Simulation summary

tetragonal B1 Ga2 Ir2 Sr1 (space group #123) by r²SCAN => ⟨V_Bader⟩(Sr) 17.6 Å^3, ⟨V_Bader⟩(Ir) 20.5 Å^3, ⟨V_Bader⟩(Ga) 17.3 Å^3, ⟨V_Bader⟩(B) 8.1 Å^3
monoclinic Au3 Pd4 Pt2 (space group #12) by r²SCAN => Re εr at 633 nm wavelength -14, ε″(633 nm) 19
tetragonal Au2 Ba1 Te2 (space group #141) by r2SCAN+rVV10 => electron effective mass m* 0.32 m0
tetragonal Be1 N4 Si2 Zn1 (space group #82) by r²SCAN => electron effective mass in the ab plane 0.37 m0, electron mass parallel to the c-axis 0.70 m0